First-principles data

r²SCAN+D3(BJ)-ATM run on cubic La₄Se₃S (space group Pm3̄m, cubic) finished: density of states within about 0.4 eV of the Fermi energy = 0.530 states/eV per atom, energy relative to the composition-weighted average of LaS and LaSe in their Fm3̄m forms = 14.26 meV per atom
HSE12 run on orthorhombic BaAg₂GeS₄ (space group I222, orthorhombic) finished: calculated direct band gap = 2.315 eV
HSE run on Ca2SiS4 (space group Fddd), Y substituting for Ca, 1 in 8 finished: calculated E_LUMO − E_HOMO = 0.000 eV
WC run on SnS2 (space group I41/amd), Ta substituting for Sn, 1 in 8 (remark: doubtful: it includes the strain energy of another functional's geometry) finished: substitutional energy = -1.3 eV